Crystal	Method	V–O internuclear separation for the new bond in the first-listed product [angstrom]	MBO of the newly formed V–O bond in product 1	Hirshfeld atomic charge of vanadium in product 1 [e]	H–Cl internuclear separation for the new bond in the second-listed product [angstrom]	MBO(H–Cl) for the new bond in the second product
the gas-phase protolysis VCl4 + CH3CH(CH3)OH → V(CH3CH(CH3)O)Cl3 + HCl	ωB97X-D3(BJ)	1.70	1.25	0.40	1.28	0.99